DFT results

## Ru segregated at the Σ5 (310)[001] symmetric tilt grain boundary in fcc Ir, Ir substitutional site, 1.8 Å off the boundary plane, 1 solute/0.94 nm²
r²SCAN results
remark: this method missed its lab check
E_seg vs. substitutional solute in bulk Ir (E_seg < 0: segregation favored): 0.13 eV

## low-density amorphous InGaZnO4 (4.75 g/cm³), 8 O atoms (those within 4 Å of the defect) at interstitial H (charge -1; as H on metal; nearest metals Zn at 1.7 Å, In at 1.9 Å, In at 3.4 Å, Zn at 3.5 Å and Ga at 3.5 Å)
r²SCAN results
remark: not checked against measurements; a learned potential made the glass; usually not the lowest form at this charge; includes a lasting rearrangement of the glass; without the cell's charged background, about 0.2 eV higher per unit of positive charge
average initial-state O 1s core-level binding energy shift relative to the same atoms in the defect-free structure: -0.21 eV